Simulation summary

## thermally driven ALD of TiSi2 on the silicon-terminated (021) plane of its C49 polymorph (cell edges b > c > a), dosing TiI4 and then Si2H6, doses: 10 Pa for 2 s then 100 Pa for 10 s, with 5 s purges
a mean-field microkinetic model on optB88-vdW//rev-vdW-DF2 (worse than guessing on published processes) results
remark: this model missed its lab check; some by-products' volatility is assumed; no growth of TiSi2; that may be false, as this functional puts deposition too far uphill; not yet steady
net Si growth per cycle (100 °C): 0.00 atoms/nm²
net Ti growth per cycle (100 °C): 0.00 atoms/nm²